clean (111) facet of Cu, full inhibitor layer of (dimethylamino)dimethyl(octyl)silane (bound by SiMe2(nOct)(NMe2) → SiC12H28N* + ½ H2), surface cell area 1.48 nm², 1.3 molecules nm⁻² by r2SCAN+rVV10 → mean interatomic distance of the C-Cu bonds to the surface 2.23 Å, mean interatomic distance of the N-Cu bonds to the surface 2.25 Å, mean Q_Bader of a molecule's largest adsorbed fragment -0.43 e, change in surface dipole moment per simulation cell from the uninhibited surface (positive when its positive end faces outward) 1.20 e Å